Calculated properties

r²SCAN run on silver vanadium oxide Ag3VO4 (space group Imm2) finished: enthalpy of formation = -1.09 eV per atom
PBEsol+D3(BJ) run on potassium oxide K2O (space group P42/mnm) finished: enthalpy of formation = -1.25 eV per atom; vs measured: K2O (cubic, Fm-3m): formation enthalpy -363 kJ/mol, or -1.25 eV/atom
MS1 run on half-Heusler TaFeSb finished: enthalpy of formation = -0.28 eV per atom
PBEsol run on PbCdSn2Te2Se2 (space group Pmmm) finished: enthalpy of formation = -0.35 eV per atom
MACE-MPA-0 (machine-learned potential) run on HfTaZn intermetallic (space group Ima2) finished: enthalpy of formation = 0.00 eV per atom
LDA run on ordered Ba0.5Sr0.5Zn2 (space group Imm2) (remark: doubtful: it includes the strain energy of another functional's geometry) finished: enthalpy of formation = -0.18 eV per atom
r²SCAN run on cesium lithium palladium fluoride CsLiPdF6 (space group P312) finished: enthalpy of formation = -2.30 eV per atom
SevenNet-0 (machine-learned potential) run on Nb3Mo (space group Immm) finished: enthalpy of formation = -0.12 eV per atom